Computed values

[r2SCAN with HSE06 band edges] AgBi2InS5 (Cmc2_1, orthorhombic), strontium replacing silver (SrAg): (+/0) donor level above the valence band = 1.85 eV, (+/0) donor level below the conduction band = 0.01 eV
[r2SCAN with HSE06 band edges] Cu3PSe2S2 (Pmn2_1, orthorhombic), arsenic replacing sulfur (AsS): (0/-) acceptor level above the valence band = 0.15 eV, (0/-) acceptor level below the conduction band = 1.42 eV
[HSE06] ordered Mg0.125Cd0.875Te (F-43m, cubic), indium replacing cadmium (InCd), site 4b, x/a = 0.5, y/b = 0.5, z/c = 0.5: (+/0) donor level above the valence band = 1.74 eV, (+/0) donor level below the conduction band = 0.02 eV
[r2SCAN+rVV10 with HSE06 band edges] 2H-WSe2 (P6_3/mmc, hexagonal), platinum replacing tungsten (PtW): (+/0) donor level above the valence band = 0.22 eV, (+/0) donor level below the conduction band = 1.28 eV, (0/-) acceptor level above the valence band = 0.80 eV, (0/-) acceptor level below the conduction band = 0.70 eV, (-/2-) double acceptor level above the valence band = 1.38 eV, (-/2-) double acceptor level below the conduction band = 0.12 eV
[HSE06] Si-I, sulfur–sulfur defect pair (SSi–SSi): (2+/+) double donor level above the valence band = 0.78 eV, (2+/+) double donor level below the conduction band = 0.36 eV, (+/0) donor level above the valence band = 1.02 eV, (+/0) donor level below the conduction band = 0.12 eV
[HSE06] SiO2 (I-42d, tetragonal), boron replacing silicon (BSi) (remark: further charges may be stable): (+/0) donor level above the valence band = 0.12 eV, (+/0) donor level below the conduction band = 7.59 eV, (0/-) acceptor level above the valence band = 2.07 eV, (0/-) acceptor level below the conduction band = 5.63 eV
[r2SCAN with HSE06 band edges] Li2SrGeS4 (I-42m, tetragonal), cobalt replacing lithium (CoLi): (2+/+) double donor level above the valence band = 0.05 eV, (2+/+) double donor level below the conduction band = 3.20 eV, (+/0) donor level above the valence band = 1.83 eV, (+/0) donor level below the conduction band = 1.41 eV
[r2SCAN+rVV10 with HSE06 band edges] CdSe (P6_3mc, hexagonal), hydrogen interstitial (H_{i}) (remark: further charges may be stable): (+/-) transition level above the valence band = 1.53 eV, (+/-) transition level below the conduction band = 0.02 eV
[r2SCAN+rVV10 with HSE06 band edges] CuIn3P2Te2 (P-4m2), O on P's site (remark: further charges may be stable): (0/-) acceptor level above the valence band = 0.23 eV, (0/-) acceptor level below the conduction band = 0.57 eV
[HSE06] BiAl2S4 (P4/nnc, tetragonal), nitrogen replacing sulfur (NS): (+/-) transition level above the valence band = 0.78 eV, (+/-) transition level below the conduction band = 2.60 eV
[HSE06] TbErAg2Se4 (Cmm2, orthorhombic), missing selenium atom (VSe), atomic position 4e: 0, 0.3, 0.28 (remark: further charges may be stable; 4f levels left out): (2+/0) transition level above the valence band = 0.79 eV, (2+/0) transition level below the conduction band = 1.04 eV
[r2SCAN with HSE06 band edges] MgAl2TiO6 (R3), F on O's site, site 9b at 0.06 0.7 0.28 (remark: further charges may be stable): (+/0) donor level above the valence band = 3.85 eV, (+/0) donor level below the conduction band = 1.40 eV
[r2SCAN+rVV10 with HSE06 band edges] 3R-MoSeS (R3m, rhombohedral), fluorine replacing selenium (FSe): (+/0) donor level above the valence band = 0.66 eV, (+/0) donor level below the conduction band = 0.72 eV, (0/-) acceptor level above the valence band = 1.17 eV, (0/-) acceptor level below the conduction band = 0.21 eV
[PBE0] ordered Hf0.5Zr0.5O2 (Pc, monoclinic), gallium–tantalum defect pair (GaHf–TaHf), ordered alloy phase (remark: some electrons of Ga_Hf–Ta_Hf(-4) may be the host's own; some electrons of Ga_Hf–Ta_Hf(-5) may be the host's own; Ga_Hf–Ta_Hf(-5) may not be converged; the host may rearrange around Ga_Hf–Ta_Hf(-5); the host may rearrange around Ga_Hf–Ta_Hf(-4)): (4-/5-) transition level above the valence band = 5.86 eV
[r²SCAN] monoclinic Ga2O3, sulfur–vacancy defect pair (SO–VO): (4+/2+) transition level above the valence band = 0.21 eV, (2+/0) transition level above the valence band = 2.05 eV
[HSE06] Ag2SiO3 (P2_12_12_1, orthorhombic), arsenic replacing silicon (AsSi): (+/0) donor level above the valence band = 1.93 eV, (+/0) donor level below the conduction band = 0.09 eV